Simulation summary

Crystal & Case & Theory & Reaction energy with solid B, positive when exothermic [eV per B atom] & Relative mass increase Δm/m$_0$ for the first B uptake step [%] & Energy released by reaction with elemental solid Ge [eV per Ge atom] & Relative mass increase Δm/m$_0$ for the first Ge uptake step [%] & Energy given off on taking up solid Re [eV per Re atom] & Relative mass increase Δm/m$_0$ for the first Re uptake step [%] \\
\hline
L12 NbRh$_3$ & species: B Ge Re Ru Si Sn & r2SCAN meta-GGA & 0.53 & 8.1 & 0.64 & 54.3 & 0.06 & 639.8 \\